We ran transition-state theory on r2SCAN+rVV10 on the reaction Si-O + CH3OH → Si-OCH3 + H-O of one molecule with one Si-O bond in amorphous organosilicate dielectric (SiCOH) with a CH2 bridge fraction of 0.25 (model composition Si32C16O48H32) (representative scissile bond of 1.62 Å, attacked Si center 4-fold coordinated by O, departing O 2-fold by Si with a bond angle of 128°) (remark: not checked against measurements; the glass is a bond-switching model; may be several orders of magnitude too high; rough, as the saddle's unstable mode wasn't resolved; no tunnelling or back reaction) and found that its log10 of the rate constant in s⁻¹ (once the molecule is beside the bond, 25 °C) is -27.3 and its log10 of the rate per bond in s⁻¹ (in equilibrium with the gas at 1 bar, 25 °C) is -27.3.